Computed values

Al₂BaSi₂ (space group I4/mmm), structure optimized with r2SCAN; HSE06 + Boltzmann transport with a constant mean free path (remark: not checked against measurements); three-axis-averaged transverse orbital Δρ/ρ(0) at Bℓ = 100 T nm (ℓ the mean free path): 1.5 %; three-axis-averaged transverse orbital Δρ/ρ(0) at Bℓ = 1000 T nm (ℓ the mean free path): 59 %; longitudinal orbital MR ratio [ρ(B) − ρ(0)]/ρ(0) at Bℓ = 100 T nm, three-axis mean: 0.19 %; longitudinal orbital MR ratio [ρ(B) − ρ(0)]/ρ(0) at Bℓ = 1000 T nm, three-axis mean: 4.3 %
YPdSn (space group Pnma), r2SCAN structure, axes b < a < c; PBEsol + Boltzmann transport with a constant mean free path (remark: not checked against measurements); three-axis-averaged transverse orbital Δρ/ρ(0) at Bℓ = 100 T nm (ℓ the mean free path): 2.4 %; three-axis-averaged transverse orbital Δρ/ρ(0) at Bℓ = 1000 T nm (ℓ the mean free path): 49 %; longitudinal orbital MR ratio [ρ(B) − ρ(0)]/ρ(0) at Bℓ = 100 T nm, three-axis mean: 1.4 %; longitudinal orbital MR ratio [ρ(B) − ρ(0)]/ρ(0) at Bℓ = 1000 T nm, three-axis mean: 26 %
Ni₂Lu Laves phase (space group Fd3̄m), structure optimized with r2SCAN; r²SCAN with spin–orbit coupling + Boltzmann transport with a constant mean free path (remark: not checked against measurements); three-axis-averaged transverse orbital Δρ/ρ(0) at Bℓ = 100 T nm (ℓ the mean free path): 1.7 %; three-axis-averaged transverse orbital Δρ/ρ(0) at Bℓ = 1000 T nm (ℓ the mean free path): 60 %; longitudinal orbital MR ratio [ρ(B) − ρ(0)]/ρ(0) at Bℓ = 100 T nm, three-axis mean: 0.92 %; longitudinal orbital MR ratio [ρ(B) − ρ(0)]/ρ(0) at Bℓ = 1000 T nm, three-axis mean: 21 %
TaGe2 (space group P6222), r2SCAN structure; PBEsol + Boltzmann transport with a constant mean free path (remark: not checked against measurements); three-axis-averaged transverse orbital Δρ/ρ(0) at Bℓ = 100 T nm (ℓ the mean free path): 1.5 %; three-axis-averaged transverse orbital Δρ/ρ(0) at Bℓ = 1000 T nm (ℓ the mean free path): 42 %; longitudinal orbital MR ratio [ρ(B) − ρ(0)]/ρ(0) at Bℓ = 100 T nm, three-axis mean: 0.67 %; longitudinal orbital MR ratio [ρ(B) − ρ(0)]/ρ(0) at Bℓ = 1000 T nm, three-axis mean: 17 %
PdHf₂ (space group Fd3̄m), structure optimized with r2SCAN; LAK + Boltzmann transport with a constant mean free path (remark: not checked against measurements; it has a gap, or nearly one, in some functional, so may be no metal); three-axis-averaged transverse orbital Δρ/ρ(0) at Bℓ = 100 T nm (ℓ the mean free path): 3.5 %; three-axis-averaged transverse orbital Δρ/ρ(0) at Bℓ = 1000 T nm (ℓ the mean free path): 81 %; longitudinal orbital MR ratio [ρ(B) − ρ(0)]/ρ(0) at Bℓ = 100 T nm, three-axis mean: 1.6 %; longitudinal orbital MR ratio [ρ(B) − ρ(0)]/ρ(0) at Bℓ = 1000 T nm, three-axis mean: 13 %
GeP3 (space group R-3m), r2SCAN structure; LAK + Boltzmann transport with a constant mean free path (remark: not checked against measurements); three-axis-averaged transverse orbital Δρ/ρ(0) at Bℓ = 100 T nm (ℓ the mean free path): 0.58 %; three-axis-averaged transverse orbital Δρ/ρ(0) at Bℓ = 1000 T nm (ℓ the mean free path): 21 %; longitudinal orbital MR ratio [ρ(B) − ρ(0)]/ρ(0) at Bℓ = 100 T nm, three-axis mean: 0.33 %; longitudinal orbital MR ratio [ρ(B) − ρ(0)]/ρ(0) at Bℓ = 1000 T nm, three-axis mean: 14 %
B20 SnRh, structure optimized with r2SCAN; LAK + Boltzmann transport with a constant mean free path (remark: not checked against measurements); three-axis-averaged transverse orbital Δρ/ρ(0) at Bℓ = 100 T nm (ℓ the mean free path): 2.3 %; three-axis-averaged transverse orbital Δρ/ρ(0) at Bℓ = 1000 T nm (ℓ the mean free path): 110 %; longitudinal orbital MR ratio [ρ(B) − ρ(0)]/ρ(0) at Bℓ = 100 T nm, three-axis mean: 0.51 %; longitudinal orbital MR ratio [ρ(B) − ρ(0)]/ρ(0) at Bℓ = 1000 T nm, three-axis mean: 11 %
NiLuSi₂ (space group Cmcm), r2SCAN-relaxed structure, a < c < b; PBEsol + Boltzmann transport with a constant mean free path (remark: not checked against measurements); three-axis-averaged transverse orbital Δρ/ρ(0) at Bℓ = 100 T nm (ℓ the mean free path): 2.1 %; three-axis-averaged transverse orbital Δρ/ρ(0) at Bℓ = 1000 T nm (ℓ the mean free path): 48 %; longitudinal orbital MR ratio [ρ(B) − ρ(0)]/ρ(0) at Bℓ = 100 T nm, three-axis mean: 0.88 %; longitudinal orbital MR ratio [ρ(B) − ρ(0)]/ρ(0) at Bℓ = 1000 T nm, three-axis mean: 17 %